Simulation summary

H at an interstitial site in amorphous In-Al-Zn oxide (In:Al:Zn = 3:1:2 at. ratio), model 1 (154 atoms/cell), Fermi level at E$_{C}$, reservoir ½H$_{2}$ / HSE06 (relaxed in HSE06) (remark: a learned potential made the glass; the activation energy is too high, to judge by measurements on In-Ga-Zn oxides) / lowest formation energy plus long-range migration barrier (charge +1): 0.27 eV
interstitial H in non-crystalline In-Si oxide of metal ratio In:Si = 5:1, model 5 (155 atoms/cell), Fermi level at E$_{C}$, reservoir ½H$_{2}$ / HSE06 (relaxed in HSE06) (remark: a learned potential made the glass; the activation energy is too high, to judge by measurements on In-Ga-Zn oxides) / lowest formation energy plus long-range migration barrier (charge +1): 0.10 eV
H at an interstitial site in low-density amorphous InGaZnO$_{4}$, ρ = 5.24 g cm⁻³, model 8 (168 atoms/cell), Fermi level at E$_{C}$, reservoir ½H$_{2}$ / r2SCAN (remark: a learned potential made the glass; the activation energy is too high, to judge by measurements) / lowest formation energy plus long-range migration barrier (charge +1): -0.04 eV
interstitial H in amorphous In-Hf-Zn oxide (In:Hf:Zn = 3:1:2), 145-atom sample no. 1, Fermi level at the conduction band minimum, against ½H2 / HSE06 (remark: a learned potential made the glass; the activation energy is too high, to judge by measurements on In-Ga-Zn oxides) / lowest formation energy plus long-range migration barrier (charge +1): 0.37 eV
H at an interstitial site in amorphous In-Ga-Zn oxide (In:Ga:Zn = 3:1:2 at. ratio), mean over samples, Fermi level at the conduction band minimum, against ½H$_{2}$ / HSE06 (relaxed in HSE06) (remark: a learned potential made the glass; the activation energy is too high, to judge by measurements) / lowest formation energy plus long-range migration barrier (charge +1): 0.01 eV
interstitial H in non-crystalline Sn-Zn oxide of metal ratio Sn:Zn = 1:2, model 1 (154 atoms/cell), Fermi level at E$_{C}$, reservoir ½H$_{2}$ / HSE06 (remark: a learned potential made the glass; the activation energy is too high, to judge by measurements on In-Ga-Zn oxides) / lowest formation energy plus long-range migration barrier (charge +1): 0.09 eV
interstitial H in non-crystalline In-Si oxide of metal ratio In:Si = 14:1, model 5 (152 atoms/cell), Fermi level at E$_{C}$, reservoir ½H$_{2}$ / HSE06 (relaxed in HSE06) (remark: a learned potential made the glass; the activation energy is too high, to judge by measurements on In-Ga-Zn oxides) / lowest formation energy plus long-range migration barrier (charge +1): -0.26 eV
interstitial H in amorphous In-Ga oxide (In:Ga = 2:1), 180-atom sample no. 4, Fermi level at the conduction band minimum, against ½H2 / r2SCAN (remark: a learned potential made the glass; the activation energy is too high, to judge by measurements) / lowest formation energy plus long-range migration barrier (charge +1): -0.11 eV